Calculated properties

| compound | system | functional | remark | mixing enthalpy ΔH_mix with respect to WMo2S6 and WRe2S6 in the same 2D structure [meV atom⁻¹] |
|---|---|---|---|---|
| WReMoS6 | sheet | GGA-PBE | doubtful: the cell and its end members may not have kept one structure | 2.810 |